{"formula": "the gas-phase dissociative ionization e⁻ + AlMe3(NCMe) → AlMe2(NCMe)⁺ + CH3 + 2 e⁻", "case": "NCMe: acetonitrile", "xc": "r2SCAN-D4//ωB97X-D3(BJ)", "remark": "not checked against measurements", "thermodynamic threshold (T = 0 K) [eV]": 8.00}
{"formula": "ion-pair production in the gas phase (e + RhOBr → RhBr⁺ + O⁻ + e)", "xc": "CCSD(T)//ωB97X-D3(BJ)", "remark": "not checked against measurements; some of this molecule's thresholds have a large triples correction", "thermodynamic threshold (T = 0 K) [eV]": 11.24}
{"formula": "gas-phase ion-pair formation e⁻ + IrCp(NCMe) → IrCp⁻ + MeCN⁺ + e⁻", "case": "NCMe: acetonitrile", "xc": "r2SCAN-D4//ωB97X-D3(BJ)", "remark": "not checked against measurements", "thermodynamic threshold (T = 0 K) [eV]": 12.47}
{"formula": "Cl⁺ fragment ion production via e⁻ + AgCl(N2) → Ag(N2) + Cl⁺ + 2e⁻ in the gas phase", "xc": "B2GP-PLYP-D3(BJ)//ωB97X-D3(BJ)", "remark": "not checked against measurements; a ligand is only loosely held, with no true bond", "thermodynamic threshold (T = 0 K) [eV]": 16.52}
{"formula": "reaction Be(OH)(g) + e⁻ → Be⁺(g) + OH(g) + 2e⁻", "xc": "B2GP-PLYP-D3(BJ)//ωB97X-D3(BJ)", "remark": "not checked against measurements", "thermodynamic threshold (T = 0 K) [eV]": 13.62}
{"formula": "F⁺ fragment ion production via e⁻ + RhF2(NH2) → RhF(NH2) + F⁺ + 2e⁻ in the gas phase", "xc": "PBE0-D3(BJ)//ωB97X-D3(BJ)", "remark": "not checked against measurements; a ground state's spin is unsure", "thermodynamic threshold (T = 0 K) [eV]": 20.85}
{"formula": "ion-pair production in the gas phase (e + MnBr(CO)5 → Mn(CO)5⁺ + Br⁻ + e)", "xc": "r2SCAN-D4//ωB97X-D3(BJ)", "remark": "not checked against measurements", "thermodynamic threshold (T = 0 K) [eV]": 7.24}
{"formula": "the gas-phase dissociative electron attachment e⁻ + ZrCl3 → ZrCl2⁻ + Cl", "xc": "PBE0-D3(BJ)//ωB97X-D3(BJ)", "remark": "not checked against measurements", "thermodynamic threshold (T = 0 K) [eV]": 3.95}
{"formula": "gas-phase ion-pair formation e⁻ + Mo(PhEt)(CO)3 → Mo(CO)3⁻ + PhEt⁺ + e⁻", "case": "PhEt: ethylbenzene", "xc": "PBE0-D3(BJ)//ωB97X-D3(BJ)", "remark": "not checked against measurements", "thermodynamic threshold (T = 0 K) [eV]": 9.92}
{"formula": "the gas-phase dissociative electron attachment e⁻ + CH3Br → CH2Br⁻ + H", "xc": "ωB97M-V//ωB97X-D3(BJ)", "remark": "not checked against measurements", "thermodynamic threshold (T = 0 K) [eV]": 3.36}
{"formula": "dissociative electron ionisation of an isolated SiHFCl2 molecule into SiFCl2⁺, atomic hydrogen and 2 outgoing electrons", "xc": "B2GP-PLYP-D3(BJ)//ωB97X-D3(BJ)", "remark": "not checked against measurements", "thermodynamic threshold (T = 0 K) [eV]": 12.06}
{"formula": "dissociative electron ionisation of an isolated SbCl2I molecule into SbCl2⁺, atomic iodine and 2 outgoing electrons", "xc": "ωB97M-V//ωB97X-D3(BJ)", "remark": "not checked against measurements", "thermodynamic threshold (T = 0 K) [eV]": 10.35}